DFT results

Crystal; Space group; Case; Theory; Remark; Result
Sc3GeSe2; #71; -3% axial strain in the [100] direction; GGA-PBEsol; -; "average DOS within approximately ±0.2 eV of the Fermi level 0.341 states/eV per atom; ΔE vs. the undeformed cell 6.727 meV/atom; uniaxial stress σ (positive in tension) -3.514 GPa"
CuGe2Sb3; Imm2; -; PET-MAD-S 1.6 (machine-learned potential); -; ΔEf 0.08 eV/atom
Ga2NiZr6; #189; under 6 GPa; HSE; -; average volume per atom 19.0 Å3/atom
Mg2TeS; #8; -; PET-OMAD-S+D3(BJ) (machine-learned potential); -; average volume per atom 25.2 Å3/atom
Hg3CdF8; #6; -; GGA-PBEsol; -; "vt (polycrystal) 1.364 km/s; Debye temperature derived from elastic moduli 195.5 K"
AlYCO; #186; -; HSE; -; "elastic modulus C13 104.2 GPa; elastic modulus C33 285.9 GPa; elastic modulus C44 116.0 GPa; Poisson's ratio (Hill) 0.227; aggregate compressional wave velocity VP 8.325 km/s; vt (polycrystal) 4.945 km/s"
Sb3GaSe4Te2; Cm; -; PET-OMAD-S+D3(BJ) (machine-learned potential); doubtful: this method may have relaxed the cell to another structure than the given one; ΔEf -0.24 eV/atom
CaGeBr4; #12; -; r²SCAN+rVV10; -; "density 3.906 g cm⁻³; average nearest-neighbor distance 2.827 Å; a-axis lattice constant 14.42 Å; cell parameter along the b axis 4.104 Å; lattice constant c 7.143 Å; β (conventional cell) 119.6 deg"